An arsenic-for-selenium substitution (AsSe) in tetragonal Al2BiSe4 (space group P4/nnc) was studied in r²SCAN+rVV10 with HSE06 band edges (remark: further charges may be stable), where its transition level above valence band (0/-1) equals 0.94 eV and its transition level below conduction band (0/-1) equals 2.08 eV. Si on N's site next to Si on N's site in β-Si3N4 (space group P63/m) was studied in r2SCAN, where its transition level above valence band (+2/0) equals 0.52 eV and its transition level above valence band (0/-2) equals 4.31 eV.